DFT results

Q: What does LAK give for HfZrN2 (space group Pm, no. 6)?
A: The density of states N(E) averaged over approximately EF ± 0.4 eV is 0.299 states/eV per atom.

Q: What does DFT (r2SCAN) give for zinc substituting for palladium (9-fold site) in YPdAl (space group P31m, no. 157) (1 out of 9)?
A: The density of states N(E) averaged over approximately EF ± 0.4 eV is 0.617 states/eV per atom.

Task: estimate the DFT-PBEsol result for a neutral palladium-site vacancy in ThCr2Si2-type BaPd2As2 (25 atoms per supercell).
Answer: density of states N(E) averaged over approximately EF ± 0.4 eV 0.508 states/eV per atom

Q: What does rSCAN give for Pd6Ge2Si (space group P-6, no. 174)?
A: The density of states N(E) averaged over approximately EF ± 0.4 eV is 0.212 states/eV per atom.

Q: What does DFT (r2SCAN) give for A15 Zr3Sn?
A: The density of states N(E) averaged over approximately EF ± 0.4 eV is 1.229 states/eV per atom.

Task: estimate the DFT-PBE result for Pb2Ge5Si5 (space group P3m1, no. 156).
Answer: density of states N(E) averaged over approximately EF ± 0.4 eV 0.100 states/eV per atom

Q: What does DFT (LDA) give for GaAl5As6 (space group C2/m, no. 12)?
A: The density of states N(E) averaged over approximately EF ± 0.4 eV is 0.294 states/eV per atom.

Task: estimate the PBE+D4 result for zinc substituting for gallium in NaLiGaH2 (space group I4mm, no. 107) (1 out of 5).
Answer: density of states N(E) averaged over approximately EF ± 0.4 eV 0.114 states/eV per atom

Task: estimate the DFT-PBE result for Ag3Cu3Sn2 (space group Pmm2, no. 25).
Answer: density of states N(E) averaged over approximately EF ± 0.4 eV 0.279 states/eV per atom

Q: What does DFT (LDA) give for sulfur substituting for nitrogen in rock-salt HfN (space group Fm-3m, no. 225) (12.5% S-doped)?
A: The density of states N(E) averaged over approximately EF ± 0.4 eV is 0.267 states/eV per atom.

Q: What does DFT (r2SCAN) give for Se substituting for Br in ScV2N2Br (space group P-6m2) (1 in 4)?
A: The density of states N(E) averaged over approximately EF ± 0.4 eV is 0.646 states/eV per atom, the spin polarisation near the Fermi level is 37.26 %, the total spin moment ms of the cell is 10.23 μB and the largest atomic spin magnetic moment is 1.375 μB.

Q: What does DFT-PBEsol give for a neutral nitrogen-site vacancy in MoN (space group P6_3/mmc, no. 194) (32 atoms per supercell)?
A: The density of states N(E) averaged over approximately EF ± 0.4 eV is 0.420 states/eV per atom.

Task: estimate the DFT-PBE result for a neutral tellurium-site vacancy (next to 2 Al, 1 Ga and 1 In) in AlIn3Ga2Te4S4 (space group Pm, no. 6) (28 atoms per supercell) (remark: doubtful: the average over energy may be far from the value at the Fermi level itself, and can even change the other way).
Answer: density of states N(E) averaged over approximately EF ± 0.4 eV 0.112 states/eV per atom

Q: What does GFN1-xTB (tight binding) give for TaMo3S8 (space group P-6m2, no. 187) (remark: doubtful: it relaxed to a cell whose proportions differ from the given one's by over 8%)?
A: The density of states N(E) averaged over approximately EF ± 0.4 eV is 0.228 states/eV per atom, the G_VRH is 23.73 GPa, the modulus of elasticity (Hill average) is 62.33 GPa, the elastic modulus C11 is 149.8 GPa, the elastic modulus C12 is 46.37 GPa and the elastic modulus C13 is 12.63 GPa.

Q: What does DFT (LDA) give for Sb2MnFeO6 (space group R3, no. 146) (remark: not the ground state; doubtful)?
A: The density of states N(E) averaged over approximately EF ± 0.4 eV is 0.384 states/eV per atom and the spin polarisation near the Fermi level is -75.93 %.

Q: What does DFT-PBEsol give for hexagonal diamond Sn?
A: The density of states N(E) averaged over approximately EF ± 0.4 eV is 0.124 states/eV per atom.

Task: estimate the DFT (r2SCAN) result for Ge substituting for As (site 5 of 5) in Ba7Ga4As9 (space group Pmmn) (1 in 18) (remark: doubtful).
Answer: density of states N(E) averaged over approximately EF ± 0.4 eV 0.145 states/eV per atom

Task: estimate the DFT (r2SCAN) result for a neutral Zn vacancy (5-fold site) in ThZn4 (space group I4/mmm) (under -1.5% of biaxial strain in the (001) plane, 25-atom cell).
Answer: density of states N(E) averaged over approximately EF ± 0.4 eV 0.589 states/eV per atom

Q: What does vdW-DF-C09 give for B substituting for Ge (site 2 of 2) in R8 Ge (space group R-3) (1 in 32)?
A: The density of states N(E) averaged over approximately EF ± 0.4 eV is 0.128 states/eV per atom.

Task: estimate the DFT-PBE result for arsenic substituting for tellurium (next to 3 W) in NbWTe4 (space group P-6m2, no. 187) (1 out of 16) (remark: doubtful: the average over energy may be far from the value at the Fermi level itself, and can even change the other way).
Answer: density of states N(E) averaged over approximately EF ± 0.4 eV 0.546 states/eV per atom

Task: estimate the DFT (r2SCAN) result for Cd substituting for Al in MgAlB4 (space group Immm) (1 in 4).
Answer: density of states N(E) averaged over approximately EF ± 0.4 eV 0.156 states/eV per atom

Q: What does r2SCAN+rVV10 give for In substituting for Ge (next to 6 S) in GeSSe (space group P-3m1) (1 in 8) (remark: doubtful)?
A: The density of states N(E) averaged over approximately EF ± 0.4 eV is 0.249 states/eV per atom.

Task: estimate the r2SCAN+SOC result for a neutral nitrogen-site vacancy (next to 1 Mo and 3 W) in WMoN2 (space group P3m1, no. 156) (36 atoms per supercell).
Answer: density of states N(E) averaged over approximately EF ± 0.4 eV 0.630 states/eV per atom

Task: estimate the DFT-PBE result for arsenic substituting for silicon in Ti3Co3GeSi2 (space group P-62m, no. 189) (16.7% As-doped).
Answer: density of states N(E) averaged over approximately EF ± 0.4 eV 0.716 states/eV per atom

Task: estimate the vdW-DF2 result for PdNi7Ge4Si4 (space group Pm, no. 6).
Answer: density of states N(E) averaged over approximately EF ± 0.4 eV 0.309 states/eV per atom

Q: What does GFN1-xTB (tight binding) give for chlorine substituting for selenium (site 3 of 5) in Nb2W2S3Se5 (space group P3m1, no. 156) (6.67% Cl-doped)?
A: The density of states N(E) averaged over approximately EF ± 0.4 eV is 0.492 states/eV per atom.

Task: estimate the DFT-PBEsol result for an ultrathin sheet of NbW3Te3SSe4.
Answer: density of states N(E) averaged over approximately EF ± 0.4 eV 0.514 states/eV per atom and mixing enthalpy ΔH_mix with respect to NbW3S4Se4 and NbW3Te4Se4 in the same 2D structure 5.312 meV/atom

Q: What does DFT (r2SCAN) give for Li2AgBi (space group F-43m, no. 216)?
A: The density of states N(E) averaged over approximately EF ± 0.4 eV is 0.048 states/eV per atom.

Q: What does BLYP give for Ni3Cu2Ag3Sn4 (space group P2/m, no. 10) (remark: doubtful: it relaxed to a cell whose proportions differ from the given one's by over 8%)?
A: The density of states N(E) averaged over approximately EF ± 0.4 eV is 0.467 states/eV per atom.

Q: What does DFT (LDA) give for SnReS3Se (space group P3m1)?
A: The density of states N(E) averaged over approximately EF ± 0.4 eV is 0.471 states/eV per atom.

Task: estimate the DFT-PBE result for GaTe (space group P-3m1).
Answer: density of states N(E) averaged over approximately EF ± 0.4 eV 0.308 states/eV per atom

Task: estimate the DFT (LDA) result for TiRuIr2O8 (space group Pmmm, no. 47).
Answer: density of states N(E) averaged over approximately EF ± 0.4 eV 0.522 states/eV per atom